AlBiS3 (P2_1/c, #14) was studied in r²SCAN + SOC, where its intrinsic thermopower along the second most conductive direction at 900 K equals 95 uV/K.

Within r²SCAN + SOC, Pt3ZnO6 (Cmmm, #65) (remark: The undoped crystal's own electrons and holes change the coefficient by 10 μV/K or more up to 10¹⁹ per cm³ at 600 K and up to 10²⁰ at 900 K, and the second set's often at heavier doping and lower temperature too. Those values hang on the gap, and on giving electrons and holes the same relaxation time. r2SCAN usually makes a gap too narrow. HSE06 gives these bands a gap of 1.12 eV) is found to have a Seebeck coefficient S (undoped, DOS scattering, 300 K) of 152 uV/K.

Ta4Sr3O12 (Im-3, #204) was studied in r2SCAN meta-GGA, where its optical reflectivity R at 450 nm equals 5 %, its optical reflectivity R at 550 nm equals 0.0 %, its optical reflectivity R at 633 nm equals 23 % and its optical reflectivity R at 650 nm equals 45 %.

Ni15Mn2Ca2 (R-3m, #166) was studied in r²SCAN + SOC, where its orbital contribution to the Mn magnetic moment with spins oriented along the c axis equals 0.015 μ_B and its Mn orbital magnetic moment (spin quantization axis along a) equals 0.015 μ_B.

VTiY2O6 (P2_1/c, #14) was studied in r²SCAN + SOC, where its Ti orbital magnetic moment (spin quantization axis along a) equals -0.001 μ_B, its V orbital magnetic moment (spin quantization axis along a) equals -0.025 μ_B, its orbital moment of Ti with magnetisation in the [0.97 0 1] direction equals -0.005 μ_B and its orbital moment of V with magnetisation in the [0.97 0 1] direction equals -0.025 μ_B.

Within G0W0@HSE06, pyrite-type osmium ditelluride (at the HSE06 geometry) is found to have a calculated minimum direct band gap of 0.62 eV.

Within r²SCAN with HSE06 band edges, the V_Mo defect in MoMgBa2O6 (Fm-3m, #225) is found to have a (3+/2+) level relative to the valence band maximum of 1.50 eV, a (3+/2+) level's depth below the conduction band minimum of 1.96 eV, a (2+/+) level relative to the valence band maximum of 1.63 eV and a (2+/+) level's depth below the conduction band minimum of 1.83 eV.

Within HSE06 hybrid DFT, the C_N defect in a-Si0.4N0.4O0.2 (mean value for the sites sampled) (remark: this method failed its lab check in oxides; a learned potential made the glass) is found to have an effective U for charge state +1 of 1.34 eV and an effective U for charge state 0 of 1.35 eV.